Computed values

compound	symmetry	case	functional	remark	result
tetragonal ordered Mg0.2Cd0.8Se	I-4, tetragonal	interstitial Cd (Cd_i)	r2SCAN+rVV10 with HSE06 band edges	further charges may be stable	number of singly occupied orbitals in the +2 charge state 0.00; number of singly occupied orbitals in the +1 charge state 1; number of singly occupied orbitals in the 0 charge state 0.00
Sr3ScRhO6	R-3c	neutral Rh vacancy, Rh-rich	r²SCAN	-	formation enthalpy 3.5 eV